Simulation summary

r²SCAN+rVV10 gives the reaction Hf-N-H* + AlMe3 → Hf-N-AlMe2* + CH4 (next cycle's ligand exchange; following N-H* + HfCl4 → N-HfCl3* + HCl and then N-HfCl3* + NH3 → N-HfCl2(NH2)* + HCl and then N-HfCl2(NH2)* + NH3 → N-HfCl(NH2)2* + HCl and then N-HfCl(NH2)2* + NH3 → N-Hf(NH2)3* + HCl; the grafted Hf is bonded to one N and two NH2 of the surface) on β-Si₃N₄(0001), surface coverage 6.0 NH₂ nm⁻² and 6.0 NH nm⁻² (1.50 nm² surface cell) (remark: not checked against measurements) an adsorption energy of the reactant before it reacts (negative values mean binding) of -1.94 eV, a reaction energy ΔE, separated reactants → separated products of -2.34 eV, a best-site reaction energy including product desorption, from separated reactants to separated products (best of the sites found) of -2.49 eV, an energy change from separated reactants to products still adsorbed on the surface of -2.49 eV and a desorption energy E_des (gaseous product) of 0.15 eV. rev-vdW-DF2//r²SCAN+rVV10 predicts that the reaction NH3(g) → NH2* + H* (dissociative adsorption; NH2 goes to the Si atom and H to the C atom) at an atom of a step's edge and a top atom bonded to it (bare Si and bare C) on H-covered 4H-SiC(0001̄) with bilayer steps, apart from the reacting sites (2.62 nm² surface cell) (remark: not checked against measurements) has an adsorption energy of the reactant before it reacts (negative values mean binding) of -1.29 eV and a reaction energy relative to the separated reactants of -3.10 eV. HSE06-D3(BJ)//r²SCAN+rVV10 predicts that the reaction SiH4(g) + H* → SiH3* + H2(g) (exchange with a surface group; the molecule's Si atom gives one of its own H atoms to the leaving group, and takes the surface's) at a surface Si atom on H-covered Si(001)-2×1, strained by +1.5% in its plane (2.44 nm² surface cell) (remark: not checked against measurements) has an adsorption energy of the reactant before it reacts (negative values mean binding) of -0.31 eV, a reaction energy ΔE, separated reactants → separated products of -0.28 eV, an energy change from separated reactants to products still adsorbed on the surface of -0.32 eV and a desorption energy E_des (gaseous product) of 0.04 eV. r²SCAN+rVV10 gives the etch step (*O)SiF3 + CF4(g) → *OCF3 + SiF4(g) (CF4 breaking the last Si-O back bond; once the site has reacted with 2 HF) on α-cristobalite SiO₂(101) with a surface fluorine density of 4.9 nm⁻² (1.63 nm² surface cell) (remark: not checked against measurements) a ΔE_ads prior to reaction (< 0 when bound) of -0.24 eV, an overall reaction energy (isolated reactants to isolated products) of -0.04 eV, a relative energy of the adsorbed product state (separated reactants = 0) of -0.31 eV and a desorption energy E_des of the volatile product of 0.27 eV. rev-vdW-DF2//r²SCAN+rVV10 gives the reaction Zn(CH3)2(g) + H* → ZnCH3* + CH4(g) (exchange with a surface group; the molecule's C atom bonds to the surface group's H atom, and the rest of the molecule stays on the surface) at a surface P atom on H-covered In₀.₅Ga₀.₅P(001)-2×2 (a single H on every dimer, surface cell of 1.28 nm²) (remark: not checked against measurements; one random arrangement of the alloy) an adsorption energy of the reactant before it reacts (negative values mean binding) of -0.45 eV, a reaction energy ΔE, separated reactants → separated products of -1.11 eV, an energy change from separated reactants to products still adsorbed on the surface of -1.17 eV and a desorption energy E_des (gaseous product) of 0.06 eV. RPBE//r²SCAN+rVV10 predicts that the ligand transfer O* + Hacac → O-H* + acac*, which hands acac to a top Al atom (originally bonded to 3 O) on bare (0001) face of alpha-phase Al₂O₃ (1.37 nm² surface cell) (remark: not checked against measurements) has a ΔE_ads before reaction (negative if bound) of -0.61 eV and a reaction energy from the separated reactants to the product of -1.67 eV. RPBE//r²SCAN+rVV10 gives the ligand transfer F* + In(CH3)3 → CH3* + InF(CH3)2, which hands CH3 to a top Zn atom (originally bonded to 4 F and 1 O) on fluorinated (101̄0) facet of wurtzite-phase ZnO carrying 11.9 F per square nanometre (1.34 nm² surface cell) (remark: not checked against measurements; the surface is metastable, as it has a lower form) a ΔE_ads before reaction (negative if bound) of 0.27 eV, an overall reaction energy, separated reactants to separated products of 0.36 eV, a reaction energy with products still adsorbed, relative to the separated reactants of -0.22 eV, a desorption energy of the product molecule of 0.59 eV and a ΔEr between separated reactants and separated products, surface in its lowest-lying structure found of -0.07 eV. HSE06-D3(BJ)//r²SCAN+rVV10 predicts that the reaction H2(g) + Cl* → H* + HCl(g) (exchange with a surface group; the two bonds swap partners) at a surface Sn atom next to Ge on chlorine-covered germanium (001) 2×1 surface (2.56 nm² surface cell) (remark: not checked against measurements) has an adsorption energy of the reactant before it reacts (negative values mean binding) of -0.06 eV, a reaction energy ΔE, separated reactants → separated products of 0.67 eV, an energy change from separated reactants to products still adsorbed on the surface of 0.45 eV and a desorption energy E_des (gaseous product) of 0.22 eV. ωB97M-V//r²SCAN+rVV10 with a CCSD(T) cluster correction predicts that the etch step (*Ge)(*GeH)(*Si)SiH + HF(g) → (*Ge)(*GeH)(*Si)SiF + H2(g) (HF replacing H) on (100)-(2×1) Si₀.₅Ge₀.₅ with one H on each dimer atom (initial first coordination shell of one Si: H, Si, Ge and Ge at 1.49, 2.36, 2.40 and 2.45 Å respectively, in-plane cell area 1.22 nm²) (remark: not checked against measurements; one random arrangement of the alloy) has a ΔE_ads before reaction (negative if bound) of -0.19 eV, an overall reaction energy, separated reactants to separated products of -0.93 eV, a reaction energy with products still adsorbed, relative to the separated reactants of -0.99 eV and a desorption energy of the product molecule of 0.06 eV. HSE06-D3(BJ)//r²SCAN+rVV10 predicts that the reaction O-H* + InMe3 → O-InMe2* + CH4 (first ligand exchange) on hydroxylated monoclinic ZrO2(-111), with 4.5 bridging OH per nm² (1.33 nm² supercell) (remark: not checked against measurements; includes a rearrangement of the surface) has a ΔE_ads of the pre-reaction complex (negative when bound) of -1.52 eV. HSE06-D3(BJ)//r²SCAN+rVV10 gives the ligand transfer O* + NbF5 → O-NbF4* + F*, which hands F to a top Ti atom (originally bonded to 5 O) on adsorbate-free rutile-type TiO₂(110) (1.15 nm² surface cell) (remark: not checked against measurements; sensitive to the slab's thickness) a ΔE_ads before reaction (negative if bound) of -1.96 eV, a reaction energy from the separated reactants to the product of -2.09 eV and a ΔE_rxn (separated reactants → product, most favourable site found) of -2.89 eV. ωB97M-V//r²SCAN+rVV10 gives the ligand transfer F* + HCl → Cl* + HF, which hands Cl to a top Hf atom (originally bonded to 5 F and 3 O) on F-terminated m-HfO₂(1̄11) (18.3 F nm⁻²) (1.31 nm² surface cell) (remark: not checked against measurements; the starting site has a lower form; the surface is metastable, as it has a lower form) a ΔE_ads before reaction (negative if bound) of -0.36 eV.